First-principles data

## natisite-type TiNa2GeO5, V_Ge^0 defect, calculated in a cell of 36 atoms
hybrid DFT (HSE06) results
calculated largest energy gap near the Fermi level: 2.215 eV
calculated HOMO-LUMO gap: 2.215 eV
net μ_spin per cell: 4 Bohr magnetons
largest on-site spin moment: 0.920 Bohr magnetons

## In2AcRbBr6 (R3)
B3PW91 results
calculated largest energy gap near the Fermi level: 4.433 eV
calculated HOMO-LUMO gap: 4.433 eV